Computed values

monolayer PtSe2 on a polar monolayer of CuBiP2Se6, √3×√3 on 1×1 cells, rotated by 30°, the polar layer strained to fit, the polar layer's dipole away from PtSe2, which lies on its side without the Cu | HSE06 on r²SCAN+rVV10 geometries (remark: not checked against measurements) | E_CBM(PtSe2) − E_vac(below the polar layer): -3.821 eV